DFT results

Within PBEsol on HSE06 geometries, the model's only Si atom bonded to two O and two Si in the Si in a stack of (001)Si/Si$_2$N$_2$O structure (remark: atoms' shifts narrowly missed their lab check; one small model of the interface; the frozen core made Si's shifts 12% too large in test molecules) is found to have an initial-state Si 2p binding-energy shift (relative to the mean line inside the Si) of 1.21 eV.

Within PBEsol on HSE06 geometries, the model's only Si atom bonded to two O, one H and one Si in the Si in a stack of (110)Si/SiO$_2$ structure (remark: atoms' shifts narrowly missed their lab check; one small model of the interface; the frozen core made Si's shifts 12% too large in test molecules) is found to have an initial-state Si 2p binding-energy shift (relative to the mean line inside the Si) of 0.55 eV.